InGaZnO4 in the amorphous state, Ga atom (bonded to 4 O at 1.82 to 2.05 Å), quenched structure 2, no defects by HSE06 on r2SCAN geometries (remark: such values missed their lab check; a learned potential made the glass) → gallium-71 quadrupolar coupling C_Q 29.3 MHz
Ga2O3 in the amorphous state, Ga atom (bonded to 5 O; 3.43 Å from the defect) at interstitial H (charge +1; as a hydroxyl; nearest metals Ga at 2.4 Å, Ga at 2.6 Å, Ga at 2.6 Å, Ga at 3.1 Å and Ga at 3.4 Å) by LAK on r2SCAN geometries (remark: such values missed their lab check; a learned potential made the glass; includes a lasting rearrangement of the glass) → gallium-71 quadrupolar coupling C_Q -13.6 MHz
amorphous In-Ga-O with In:Ga = 1:5, Ga atom (bonded to 4 O at 1.83 to 1.89 Å) (the 2nd highest in coupling of 3 such), quenched structure 1, no defects by r2SCAN with semicore states (remark: such values missed their lab check; a learned potential made the glass) → gallium-71 quadrupolar coupling C_Q 10.1 MHz
amorphous In-Ga-O with In:Ga = 1:2, Ga atom (bonded to 6 O; to 5 O without the defect; 2.35 Å from the defect) at interstitial H (charge -1; as a hydroxyl; nearest metals Ga at 2.3 Å, Ga at 2.5 Å, In at 2.7 Å, Ga at 2.9 Å and In at 3.1 Å) by HSE06 on r2SCAN geometries (remark: such values missed their lab check; a learned potential made the glass; metals trap two of the electrons, and in HSE06 such forms are almost never as stable as charge +1) → gallium-71 quadrupolar coupling C_Q 10.8 MHz